Within SevenNet-l3i5 (machine-learned potential), the (1 1 0) facet of cubic RuCoGa2 (space group Fm-3m) (slab thickness = 8.3 Å) is found to have a surface formation energy of 1.44 J m-2.